We ran r2SCAN on a free-standing 0.76 nm thick (111) film of CoSi (space group P213) (12 atomic layers, unlike faces with the top one Co-terminated and cut 0.71 Å above the next Si layer, with 3 Cl atoms/nm² adsorbed in an ordered layer on the top face) (remark: magnetic here, unlike the bulk, perhaps spuriously; functionals differ widely on its moments) and found that its Fermi-level DOS normalized per conductor atom is 0.210 states/(eV atom).

We ran r2SCAN on HSE06 geometries on Zn replacing Hf (Zn_Hf) in HfZrO4 (space group Pc) (polar orthorhombic phase, Hf and Zr in alternate (001) planes, charge -1, spin 1/2, about C1 symmetry, nucleus: Hf with 7 O at 2.03 to 2.27 Å, 4.69 Å from the atom with the most spin) (remark: this charge is never the stable one) and found that its Voronoi spin population of the atom is 0.001 electrons.